## MoReS₃Se (Cm), V(S) (q = 0) defect (site 3 of 6), 24-atom supercell, referenced to the pure elements
PET-MAD-S 1.6 (machine-learned potential) results
remark: doubtful: it includes the strain energy of another functional's geometry
formation enthalpy: 1.86 eV

## MgLaPd2Ge2, (10-10) film, about 8 Å thick (on the ordered crystal's own axes), with Ni for the outermost Pd
rev-vdW-DF2 results
average DOS within approximately ±0.2 eV of the Fermi level: 0.541 states/eV per atom

## Mg₃IrZn₈ (Cm)
BLYP results
average DOS within approximately ±0.4 eV of the Fermi level: 0.222 states/eV per atom

## B11 TiAu (P4/nmm), Sc(Au) defect, site fraction 1/16
LDA results
average DOS within approximately ±0.4 eV of the Fermi level: 0.778 states/eV per atom

## PuH3 (P63/mmc), C substituting for H (9-fold site), 5.56% C
LDA results
remark: not the ground state
average DOS within approximately ±0.4 eV of the Fermi level: 1.383 states/eV per atom
spin polarisation near the Fermi level: 96.93 %
net spin magnetisation per cell: 26.76 μB
largest atomic spin magnetic moment: 3.850 μB

## Sc₅SnBi₄(100) surface (I4/m), thickness t = 9.4 Å
LDA results
workfunction: 4.53 eV

## ScRhAs (Pnma), (001) surface, 11.2 Å film
PBEsol results
calculated band-gap energy: 0.00 eV

## WMoSi₂ (P4mm), Ta(Mo) defect, site fraction 1/8
r2SCAN results
lattice parameter along the a axis: 3.180 Å
unit-cell edge length c: 5.552 Å
average distance from the dopant site to its 14 nearest neighbors: 2.849 Å
relative change in volume per atom: 0.614 %

## Mg₂Ir₃Zn₆(001) surface (C2/m), thickness t = 9.5 Å
r2SCAN+SOC results
average DOS within approximately ±0.2 eV of the Fermi level: 0.365 states/eV per atom

## La₁₂Ag₂AuZn₆Al₃ (C2/m)
PBEsol results
E_f: -0.32 eV per atom

## WSiGe (P3₂12)
r2SCAN results
ρ: 11.10 g/cm^3
mean NN distance: 2.607 Å
lattice parameter along the a axis: 4.691 Å
unit-cell edge length c: 6.704 Å
average distance between Si and its 10 nearest neighbours: 2.668 Å
average distance between Ge and its 10 nearest neighbours: 2.671 Å

## Sn₂SiTeSe₂S (Cm)
r2SCAN results
remark: doubtful: the cell and its end members may not have kept one structure
excess enthalpy over a mechanical mixture of Cm Sn₂SiSe₃S and Cm Sn₂SiTe₃S: -10.25 meV atom⁻¹

## Ag₂AlBO₄ (I-4)
LDA results
remark: doubtful: it includes the strain energy of another functional's geometry
E_f: -1.91 eV per atom

## YPt₅As (P4/mmm), Si(As) defect, site fraction 1/4
r2SCAN results
lattice parameter along the a axis: 4.061 Å
unit-cell edge length c: 7.160 Å
average distance from the dopant site to its 8 nearest neighbors: 2.487 Å
relative change in volume per atom: -0.907 %

## NiSn, (11-20) thin film, thickness of about 14 Å, with substitution of the outermost Sn by Ge
PBEsol results
workfunction: 4.60 eV

## MgZn2O3 (Pmn21), neutral Mg vacancy, 48-atom cell, from the pure elements
PBEsol results
formation enthalpy: 8.19 eV

## BiMnSe₃(010) surface (P2₁/m), thickness t = 7.3 Å
PBEsol+DMFT results
calculated band-gap energy: 0.00 eV

## Cu4Zn2SnPbS8 (Pm)
r2SCAN results
average distance between Sn and its 4 nearest neighbours: 2.443 Å
average distance between Pb and its 4 nearest neighbours: 2.579 Å

## MoAl, (100) thin film, thickness of about 8 Å, with substitution of the outermost Al by Ti
v2-sregTM results
workfunction: 4.18 eV

## Cu₂SiSe₄ (I-42m)
r2SCAN results
lattice parameter along the a axis: 5.436 Å
unit-cell edge length c: 10.46 Å

## Ba₈Sb₄OH₂ (I4/mmm), V(Ba) (q = 0) defect (next to 4 H), 30-atom supercell, referenced to the pure elements
r2SCAN results
formation enthalpy: 3.79 eV

## MgZn₂P₂(11-20) surface (P-3m1), thickness t = 3.9 Å
HSE06 results
calculated band-gap energy: 2.17 eV

## CoCu₄, (0001) thin film, ~10 Å thick ({111} of the parent cubic lattice), outermost Cu replaced by Fe
PBEsol+DMFT results
maximum long-time d-shell magnetic moment in the paramagnetic phase: 2.345 μB
largest instantaneous d-shell magnetic moment: 2.651 μB

## ScPt₂Ag (I4/mmm)
OFR2 results
average DOS within approximately ±0.4 eV of the Fermi level: 0.351 states/eV per atom